Calculated properties

Task: estimate the r2SCAN result for C3 Li2 Si3 (#156).
Answer: formation energy per atom -0.17 eV per atom

Q: What does PBE give for B2 O6 Ta1 Tl1 (#31)?
A: The formation energy per atom is -2.38 eV per atom.

Task: estimate the r²SCAN+rVV10 result for CrF3 (Fddd).
Answer: formation energy per atom -3.03 eV per atom
In the lab, CrF3 (hexagonal, R-3c) shows a formation enthalpy of -1159 kJ/mol (298 K).

Task: estimate the r²SCAN+U+rVV10 result for Cl6 K1 Mn1 Mo1 (#26).
Answer: formation energy per atom -1.57 eV per atom